Computed values

With r²SCAN, we obtain for the Al2Co2Ti(100) surface [I4mm] (thickness t = 11.2 Å) a work function of 3.8 eV.